We ran r²SCAN on Cu₃Au₄Zn₂ [C2/m, no. 12] and found that its shear modulus is 37.6 GPa, its Young's modulus is 104 GPa, its Poisson's coefficient ν is 0.38, its D_calc is 13.9 g/cc, its modulus of hydrostatic compression is 148 GPa and its A^U is 1.1.
When C₁₁H₈O₄ [P-1, no. 2] is calculated with r2SCAN+rVV10, the first-order pressure coefficient of the electronic gap is -89.3 meV/GPa, the theoretical band gap volume deformation potential is 1.12 eV, the theoretical rate of change of the minimum vertical gap with the natural logarithm of volume is 1.44 eV and the modulus of hydrostatic compression is 12.5 GPa.
When TlInS₂-III [P6₃/mmc, no. 194] is calculated with r²SCAN, the electron effective mass in the ab plane is 0.33 m_e and the me* along c is 0.31 m_e.
When C9H19NO7 [P1] is calculated with r2SCAN+rVV10, the bulk-to-shear modulus ratio is 2.68, the vl is 4.48 km s⁻¹, the vt is 2.23 km s⁻¹, the average sound speed v_avg is 2.51 km s⁻¹, the ΘD is 377 K and the κ_min is 1.3 W m-1 K-1.
We ran r²SCAN on BaZnOSe [Cmcm, no. 63] and found that its electron effective mass along a is 0.17 m_e, its electron effective mass me* along the b direction is 0.31 m_e and its me* along c is 0.48 m_e.
When CoAu₂F₈ [C2/m, no. 12] is calculated with r2SCAN+U+rVV10, the local magnetic moment on Co is 2.96 μ_B and the local magnetic moment on Au is -0.04 μ_B.
When Lu2CoGa8 [P4/mmm] is calculated with r²SCAN, the main component Vzz of the EFG tensor at Lu is -0.97 ×10²¹ V/m², the asymmetry parameter of the electric field gradient at Lu is 0.00, the modulus of the lutetium nuclear quadrupole coupling e²Qq/h is 81.7 MHz and the position of the highest-frequency peak in the lutetium NQR spectrum is 17.5 MHz.
We ran r²SCAN on Sr3Cu4Ga2 [C2/m] and found that its Cu–Ga nearest-neighbor distance is 2.46 Å and its Sr–Cu nearest-neighbor distance is 3.00 Å.
When Cu₂AgGa [Pmmn, no. 59] is calculated with r²SCAN, the bandwidth of hyperbolic dispersion is 0.00 eV and the average interband ε₂ between 800 and 2500 nm is 26.
We ran HSE06 on Na₂ThUN₄ [P2/m, no. 10] and found that its theoretical band gap is 2.33 eV.
When CaLaRhPd [Amm2, no. 38] is calculated with r²SCAN, the L* (CIELAB colour) is 77, the a* coordinate in CIELAB color space is -1, the colour coordinate b* is 0.00 and the chroma C* is 1.
When Rb3Y3NpO8 [R-3m] is calculated with r2SCAN+U, the total magnetic moment per atom is 0.20 Bohr magnetons per atom.